clean TiN(100), surface Ti atom (bonded to 5 N, and to F of the adsorbate; 0.1 Å below the adsorbate-free surface's top heavy atom; one of 4 alike) beside intact adsorbed TaF5, adsorption density 0.86 nm⁻²
functional: r²SCAN+rVV10
minimum Ti–N bond length: 2.04 Å
longest Ti–N bond: 2.21 Å
Ti(surface)-F(adsorbate) bond distance: 2.18 Å

dimerized Si(100) (2×1) with a monolayer of F, one on each dimer atom, Ti atom (bonded to 4 N, and to F of the surface) of intact adsorbed Ti(NMe2)4, adsorption density 0.85 nm⁻²
functional: r²SCAN+rVV10
remark: partly dissociated, with a bond stretched by over 18%; at best metastable, as a reacted form is lower
minimum Ti–N bond length: 1.87 Å
longest Ti–N bond: 2.29 Å
Ti(adsorbate)-F(surface) bond distance: 2.18 Å
vertical distance above the highest heavy atom of the adsorbate-free surface: 2.0 Å